Calculated properties

Within ωB97X-D3(BJ), gaseous Y(iPr)Cl2⁺ (doublet, cation of: dichloro(isopropyl)yttrium) is found to have a Hirshfeld charge of the yttrium atom of 0.91 e, a net charge on the isopropyl ligand from Hirshfeld population analysis of 0.52 e, a charge on each chlorine atom by Hirshfeld partitioning of -0.21 e, a Hirshfeld spin on Y of 0.12, a Hirshfeld α−β spin population on the isopropyl ligand of 0.86 and a Hirshfeld spin population ρ_spin of each Cl of 0.01.

gaseous YCl3(PMe3)⁻ (doublet, anion of: trichloro(trimethylphosphine)yttrium) was studied in ωB97X-D3(BJ), where its Hirshfeld charge of the yttrium atom equals 0.19 e, its Hirshfeld q_min(Cl) equals -0.42 e, its highest q_Hirshfeld among the Cl atoms equals -0.37 e, its total Hirshfeld charge on trimethylphosphine (PMe3) equals -0.02 e, its Hirshfeld spin on Y equals 0.76 and its Hirshfeld spin population ρ_spin of each Cl equals 0.02.